## amorphous form of InGaZnO4, O atom (bonded to 1 In and 2 Ga; 2.92 Å from the defect) at an O vacancy holding one H (charge -1; as H on metal; the missing O was bonded to 1 In, 1 Ga and 1 Zn; nearest metals In at 1.9 Å, Ga at 2.1 Å, Zn at 2.1 Å, Ga at 2.8 Å and Ga at 3.2 Å)
LAK on r2SCAN geometries results
remark: such values missed their lab check; a learned potential made the glass; it may ionize in a larger cell; metals trap two of the electrons, and in HSE06 such forms are almost never as stable as charge +1
nuclear quadrupole coupling constant C_Q of ¹⁷O: 4.66 MHz